According to r2SCAN meta-GGA, NiCo2YB (P4/mmm) has a unscreened plasma energy of free electrons of 1.79 eV, a lowest plasmon of 14.52 eV, a plasmonic quality −ε1/ε2 at 633 nm of 0.07, a sunlight absorbed by an opaque piece of 46 %, a daylight through a 10 nm film of 27 % and a mean interband ε2 from 800 to 2500 nm of 37.
According to r2SCAN+rVV10, C13H9ClN4OS (P-1) has a distance to the next valence band of 0.22 eV.
According to r2SCAN meta-GGA, Pt5Mg2Si3 (Cmc2_1) has a mean Bader charge (Mg) of 1.66 e, a mean Bader charge (Pt) of -1.33 e and a mean Bader charge (Si) of 1.11 e.
According to r2SCAN meta-GGA, Y3Pt (Cmcm) has an electrons per atom (filled shells, Y 4d) of 2.0, a band centre from the Fermi level (filled shells, Y 4d) of -1.56 eV, an electrons per atom (filled shells, Pt 5d) of 8.9 and a band centre from the Fermi level (filled shells, Pt 5d) of -3.70 eV.
At the r2SCAN+U+rVV10 level, MnCdNaCl5 (C2/c) shows a mean Bader basin volume (Na) of 11.0 Å³, a mean Bader basin volume (Cd) of 16.0 Å³, a mean Bader basin volume (Mn) of 13.9 Å³ and a mean Bader basin volume (Cl) of 32.7 Å³.
At the HSE06 hybrid DFT level, PtCu2Y2SrBa2O10 (C2/m) shows a calculated least direct gap of 3.68 eV and a calculated band gap with spin-orbit coupling of 3.54 eV.
According to r2SCAN meta-GGA, CsP3O8 (P-3) has an energy of formation of -2.25 eV/atom.
At the r2SCAN meta-GGA level, Pt6Ni2Fe (Fmmm) shows a plasma frequency of 6.49 eV, a rms Fermi velocity of 6.46 ×10⁵ m/s, a resistivity times mean free path of 8.53 ×10⁻¹⁶ Ω m², a lowest plasma frequency of 5.79 eV, a highest plasma frequency of 6.85 eV and a resistivity times mean free path along best axis of 7.60 ×10⁻¹⁶ Ω m².
According to r2SCAN meta-GGA, Co4BaGe6 (I-42m) has a volume of 16.1 Å³/atom.
According to r2SCAN+U, K2MnP2O7 (P21/c) has a mean Bader charge (K) of 0.87 e, a mean Bader charge (Mn) of 1.64 e, a mean Bader charge (P) of 3.85 e and a mean Bader charge (O) of -1.58 e.
At the r2SCAN meta-GGA level, NbPd4Au3 (I4/mmm) shows a reflectance (450 nm) of 62 %, a reflectance (550 nm) of 69 %, a reflectance (633 nm) of 68 % and a reflectance (650 nm) of 66 %.
According to r2SCAN+rVV10 shifted to the HSE06 gap, Zn2TeSe (P-4m2) has a refractive index at 589 nm (across c) of 2.88 and a refractive index at 589 nm (along c) of 2.94.